[r²SCAN] colquiriite-type LiCaGaF₆: optical dielectric constant calculated with r2SCAN = 2.09
[r2SCAN+rVV10] Cr₂VO₈ (space group C2/m, #12): ρ_calc = 3.37 g/cc, energy relative to competing phases = 64 meV/atom, cohesive energy of the solid = 5.17 eV/atom, density of states at the Fermi energy = 0.12 per eV per atom
[r²SCAN] ZnMnO₃ (space group R3c, #161), (11-26) face (remark: may be polar): γ_surf = 1.56 J/m^2
[r²SCAN] Sc₂W₃Ge₄ (space group Pnma, #62): enthalpy of formation = -0.38 eV/atom
[r2SCAN+rVV10] CdSe (cadmium(II) selenide) (space group P4/nmm, #129): net spin moment = 0.00 μB/atom
[r²SCAN] BaCu2SnS4 (space group P3121) (remark: another defect is cheaper): lowest antisite pair formation energy = 1.83 eV
[r²SCAN] Zr4Fe4Si7 (space group I4/mmm): shear elastic modulus = 116 GPa, Young's modulus of elasticity = 281 GPa
[r2SCAN+rVV10] Sc₅As₄Se (space group Immm, #71), species: O2: energy released on O₂ uptake = 9.68 eV per molecule, gravimetric O₂ uptake in the first step = 1.3 %